A free-standing 2D crystal of lutetium vanadium sulfide (LuVS6) (No. 6) (1 layer thick) was studied in vdW-DF-cx, where its N(E) within ~0.2 eV of E_F equals 0.277 states/eV per atom.